Calculated properties

1. glassy Ge41As28S31: r2SCAN with HSE06's shift (remark: a learned potential made the glass) refractive index at 1550 nm 3.926
2. amorphous As38Ge25Te37: r2SCAN with HSE06's shift (remark: a learned potential made the glass; this method failed a lab check: Tauc gap, between like materials) calculated Tauc gap 0.663 eV
3. amorphous Sn62In27Al11 oxide: r2SCAN with HSE06's shift (remark: a learned potential made the glass) calculated Tauc gap 2.34 eV, refractive index at 633 nm 2.050
4. glassy Ge27Sb17Te56: r2SCAN with HSE06's shift (remark: a learned potential made the glass; this method failed a lab check: Tauc gap, between like materials) calculated Tauc gap 0.532 eV
5. glassy 68.7SnO2·12In2O3·8.4Ga2O3·10.8ZnO: DFT (r2SCAN) (remark: a learned potential made the glass) static dielectric constant 15.0
6. glassy Al0.5Si0.38La0.12O0.935N0.503: DFT (r2SCAN) (remark: a learned potential made the glass) formation energy -2.43 eV/atom
7. glassy Ge36S64: hybrid DFT (HSE06) (remark: a learned potential made the glass) calculated gap without tail states 2.85 eV
8. amorphous Al55Si45 oxynitride with 42% N: r2SCAN+rVV10 (remark: a learned potential made the glass) density 2.981 g/cm³, Young's modulus 180 GPa, mean coordination of the cations 4.23, mean bond length 1.782 Å, formation energy -2.25 eV/atom
9. glassy 71.3HfO2·17Al2O3·11.7SiO2: r2SCAN+rVV10 (remark: a learned potential made the glass) density 7.353 g/cm³, Young's modulus 144 GPa, mean coordination of the cations 5.65, mean bond length 2.002 Å, formation energy -3.51 eV/atom
10. glassy 23.9In2O3·38.7SnO2·32.3ZnO·5.2Al2O3: r2SCAN+rVV10 (remark: a learned potential made the glass) density 6.313 g/cm³, Young's modulus 111 GPa, mean coordination of the cations 5.33, mean bond length 2.069 Å, formation energy -1.84 eV/atom
11. amorphous Zr72Ta21Lu7 oxide: r2SCAN with HSE06's shift (remark: a learned potential made the glass) calculated Tauc gap 5.00 eV, refractive index at 633 nm 2.154
12. glassy Si0.77Al0.23O0.736N0.766: r2SCAN with HSE06's shift (remark: a learned potential made the glass) calculated Tauc gap 5.05 eV, refractive index at 633 nm 1.820
13. glassy Si12Sb19Te28Se41: DFT (r2SCAN) (remark: a learned potential made the glass) static dielectric constant 19.4
14. glassy La0.5Al0.4Hf0.1O0.926N0.416: DFT (r2SCAN) (remark: a learned potential made the glass) static dielectric constant 19.8
15. glassy As42Te58: r2SCAN+rVV10 (remark: a learned potential made the glass) density 5.409 g/cm³, Young's modulus 19.6 GPa, mean coordination 2.51, formation energy 0.118 eV/atom
16. amorphous Ti60Al25Ge15 oxide: DFT (r2SCAN) (remark: a learned potential made the glass) static dielectric constant 19.0
17. glassy 57.5ZnO·14.4Ga2O3·10.6In2O3·17.5WO3: r2SCAN with HSE06's shift (remark: a learned potential made the glass) refractive index at 633 nm 2.008
18. glassy Si0.75Zr0.25O0.633N0.911: r2SCAN+rVV10 (remark: a learned potential made the glass) density 3.524 g/cm³, Young's modulus 151 GPa, mean coordination of the cations 4.41, mean bond length 1.851 Å, formation energy -1.92 eV/atom
19. glassy 56.2ZrO2·39.6HfO2·4.2Lu2O3: r2SCAN with HSE06's shift (remark: a learned potential made the glass) calculated Tauc gap 5.21 eV, refractive index at 633 nm 2.138
20. glassy 50.4Al2O3·27.1HfO2·22.6ZrO2: DFT (r2SCAN) (remark: a learned potential made the glass) static dielectric constant 11.8
21. glassy 48.1In2O3·37ZnO·14.8SiO2: DFT (r2SCAN) (remark: a learned potential made the glass) static dielectric constant 13.7
22. amorphous Hf60La27Si13 oxide: r2SCAN with HSE06's shift (remark: a learned potential made the glass) calculated Tauc gap 5.59 eV, refractive index at 633 nm 1.999
23. glassy SiO1.286N0.476: DFT (r2SCAN) (remark: a learned potential made the glass) static dielectric constant 4.94
24. glassy 71.2ZrO2·22.7Al2O3·6.1TiO2: DFT (r2SCAN) (remark: a learned potential made the glass) static dielectric constant 18.7
25. glassy In14As25Sb10Se51: r2SCAN with HSE06's shift (remark: a learned potential made the glass) refractive index at 1550 nm 3.124
26. glassy 50ZnO·25HfO2·25MgO: DFT (r2SCAN) (remark: a learned potential made the glass) static dielectric constant 14.1
27. glassy Ga15Ge7Si9Te69: hybrid DFT (HSE06) (remark: a learned potential made the glass) calculated gap without tail states 1.30 eV
28. amorphous As29Ga19Te52: r2SCAN with HSE06's shift (remark: a learned potential made the glass) refractive index at 1550 nm 3.997
29. glassy 67.5SnO2·20.5In2O3·12SiO2: r2SCAN with HSE06's shift (remark: a learned potential made the glass) refractive index at 633 nm 2.026
30. glassy Al0.64Si0.25B0.11O0.829N0.53: r2SCAN+rVV10 (remark: a learned potential made the glass) density 2.909 g/cm³, Young's modulus 163 GPa, mean coordination of the cations 4.08, mean bond length 1.774 Å, formation energy -2.28 eV/atom
31. glassy 61.4TiO2·32.8HfO2·5.8Nb2O5: r2SCAN with HSE06's shift (remark: a learned potential made the glass) calculated Tauc gap 4.05 eV, refractive index at 633 nm 2.295
32. amorphous Ge24As23S28Se25: DFT (r2SCAN) (remark: a learned potential made the glass) static dielectric constant 9.49